| compound | space group | system | method | remark | result |
|---|---|---|---|---|---|
| InAlCO | P3m1 | +2.4% biaxial strain in the (0001) plane | PBE+D3 | doubtful: the average over energy may be far from the value at the Fermi level itself, and can even change the other way | mean density of states in a window of roughly ±0.2 eV centred on EF 0.131 states/eV per atom |
| orthorhombic AgCuSn2 | Pmm2 | fixed AgCuAl2 cell | PBEsol | - | mean density of states in a window of roughly ±0.2 eV centred on EF 0.329 states/eV per atom; mean carrier speed at the Fermi energy 10.53 10⁵ m/s; orientation-averaged ρλ product 6.750 10⁻¹⁶ Ω m² |